clean (001) face of HfO2 in the monoclinic phase, C atom (bonded to 3 H and C) of intact adsorbed acetic acid, 0.95 nm⁻² coverage by HSE06 ΔSCF on r²SCAN+rVV10 geometries (remark: not checked against measurements; the surface is metastable, as it has a lower form; at best metastable, as a reacted form is lower; a bond of the surface opens) => C 1s BE shift (reference: C attached to C and 3 H in AcOH vapor) -1.13 eV
adsorbate-free Rh (111) facet, C atom (in CO; bonded to O, and to 3 Rh of the surface; one of 2 alike) of reacted Mo(CO)6 (split into C4MoO4 (on Rh) and 2 × CO (on Rh)), 1.01 nm⁻² coverage by PBEsol ΔSCF on r²SCAN+rVV10 geometries (remark: not checked against measurements; other products may be lower) => C 1s core-level shift (work function of the adsorbate-free surface added) with respect to C bound to O and Mo in gaseous molybdenum hexacarbonyl -2.72 eV
dimerized Si(100) (2×1) fully covered by NH2/H pairs, one per dimer, with the NH2 groups in line along one side of the row, C atom (in C5H8O2; bonded to O and 2 C, and to Si of the surface) of reacted acetylacetone (enol) (inserted into a surface Si-Si bond), 0.85 nm⁻² coverage by r²SCAN ΔSCF on r²SCAN+rVV10 geometries (remark: not checked against measurements; other products may be lower) => EB(C 1s) − EB(C 1s of Hacac gas, site bonded to O and 2 C with heavy atoms at 1.25, 1.43 and 1.50 Å) -2.61 eV, initial-state part of the C 1s shift (relative to C bonded to O and 2 C in gaseous Hacac, 1.25, 1.43 and 1.50 Å from its heavy neighbours) -0.43 eV, final-state (screening) part of the C 1s shift (relative to C bonded to O and 2 C in gaseous Hacac, 1.25, 1.43 and 1.50 Å from its heavy neighbours) -2.18 eV
adsorbate-free Co (0001) facet, C atom (in C2H5S; bonded to 2 H, C and S) of reacted EtSH (split into C2H5S (on Co) and H (on Co)), 1.19 nm⁻² coverage by RPBE ΔSCF on r²SCAN+rVV10 geometries (remark: not checked against measurements; other products may be lower) => core-level C 1s binding-energy shift (relative to C bonded to 2 H, C and S in gaseous EtSH, after adding the adsorbate-free surface's work function) -1.85 eV